Q: What does optB88-vdW//r²SCAN+rVV10 give for the reaction O-H* + GaMe3 → O-GaMe2* + CH4 (GaMe3 = trimethylgallium) at a full inhibitor layer of (dimethylamino)trimethylsilane (bound by SiMe3(NMe2) + H* → SiC3H9* + C2H7N; 2.5 per nm²), less one molecule per cell, on amorphous HfO2 surface with an OH density of 6.7 nm⁻² (A = 1.19 nm² per cell) (remark: not checked against measurements; one patch of a glass that a learned potential made)?
A: The energy of the transition state with respect to the separated reactants is -0.74 eV, the activation energy E_a referenced to the adsorbed state is 0.38 eV, the ΔE_TS, inhibited minus uninhibited surface, each at its best site is -0.22 eV, the energy of the adsorbed products relative to the separated reactants is -2.61 eV and the overall reaction energy, separated reactants to separated products is -2.30 eV.